At the HSE06 on r2SCAN geometries level, a Ga atom (neighbours O at 1.89, 1.91, 1.93 and 2.09 Å; H at 1.62 Å; nearest metal Ga at 3.08 Å; 1.62 Å from the defect) at interstitial H (charge -1; as H on metal; nearest metals Ga at 1.6 Å, Ga at 2.3 Å, Ga at 2.8 Å, Ga at 2.9 Å and Zn at 3.0 Å) in amorphous gallium zinc oxide with an atomic Ga:Zn ratio of 5:1 (remark: such values missed their lab check; a learned potential made the glass; usually not the lowest form at this charge; the sign means little, as η is near 1) shows a NQCC C_Q for Ga-71 of 12.6 MHz and a ηQ of 0.91.

According to harmonic transition-state theory on RPBE//rev-vdW-DF2, the elementary step HCl* → Cl* + H* on the Al-terminated RuAl(100) surface bearing 5.6 pre-adsorbed Cl per nm² (1.07 nm² cell) (remark: the search may have missed a lower arrangement of the layer; any barrier to entering the layer is left out) has a log10 of the probability of reaction per impinging gas molecule at 300 °C, provided the layer does not block it of -3.5.

At the HSE06-D3(BJ)//r2SCAN+rVV10 level, the reaction O-SiH(NMe2)2* + H2O → O-SiH(NMe2)(OH)* + HNMe2 (co-reactant's ligand exchange; following O-H* + SiH(NMe2)3 → O-SiH(NMe2)2* + HNMe2; the grafted Si is bonded to one O of the surface) on hydroxylated α-Al2O3(0001) slab carrying 15.3 bridging OH groups per square nanometre (1.37 nm² cell) shows a calculated pre-reaction bandgap of the thin slab with surface states included of 4.94 eV, a slab HOMO energy vs. vacuum before reaction of -5.63 eV, a lowest unoccupied orbital energy of the unreacted slab on the vacuum scale of -0.69 eV, a calculated thin-slab band gap with surface states for the activated complex of 4.95 eV, a calculated thin-slab band gap with surface states for the product surface after any gaseous product has desorbed of 5.32 eV and a highest occupied level of the slab relative to the vacuum level after the reaction and removal of any gaseous product of -6.15 eV.

At the r2SCAN ΔSCF on r2SCAN+rVV10 geometries level, an N atom (bonded to 2 C and Zr, and to Hf of the surface) of intact adsorbed ZrCp(NMe2)3 on fluorinated (-111) surface of monoclinic HfO2 with 18.3 F atoms per nm² (coverage 0.76 per nm²) (remark: its lab check passed, but had no case like this; the surface is metastable, as it has a lower form; partly dissociated, with a bond stretched by over 18%; a bond of the surface opens) shows a BE(N 1s) relative to E_vac of the surface prior to adsorption (single-line experimental calibration) of 405.41 eV.

According to r²SCAN, AlN (wurtzite), Sr content 8.33% and Si content 8.33% of cation sites (stress-free, one quasi-random Al40Sr4Si4N48 cell, uniform polarization reversal through the layered hexagonal structure) (remark: the same calculation in r2SCAN+rVV10 missed its lab check; real films switch at far lower fields) has an intrinsic coercive field from the maximum slope of the switching path, forward of 39.0 MV/cm and an intrinsic coercive field for backward switching, from the steepest slope of the energy path of 39.6 MV/cm.

According to PBEsol on HSE06 geometries, the H_{i}–Y_{Zr} complex in zircon-type ZrSiO4 (charge -1, spin 1/2, about C1 symmetry, nucleus: Si with 4 O at 1.59 to 1.68 Å, 3.9 Å from the atom with the most spin) (remark: this charge is never the stable one; the isotropic part lacks core polarization) has a ²⁹Si Fermi contact term of -5.82 MHz and a ²⁹Si dipolar hyperfine coupling T (A∥ = a_iso + 2T) of -0.36 MHz.

At the GGA-PBEsol level, the band of the Si-H stretch of SiH bonded to three Si (the highest in wavenumber of 3 such; one mode per cell) at the reacting site after the step Si-H* + Ir(acac)3 → Si-Ir(acac)2* + Hacac on Si(100)-(2×1):H with one H bonded to each Si of every dimer (1.2 nm² cell) (remark: the product may have lower forms) shows a harmonic normal-mode frequency of 2157 cm⁻¹.

According to HSE06 (relaxed in HSE06), F on O's site in amorphous In-Ga-Zn oxide (In:Ga:Zn = 3:1:1) (at an O site originally bonded to Zn at 1.96 Å, Zn at 2.06 Å, In at 2.08 Å, Zn at 2.14 Å) (remark: a learned potential made the glass; not checked against measurements; one site in one model) has a Fermi level, counted upwards from the conduction band minimum, at which the ion takes two electrons and parts into a neutral O vacancy and a distant ion (charge +1) of 0.85 eV.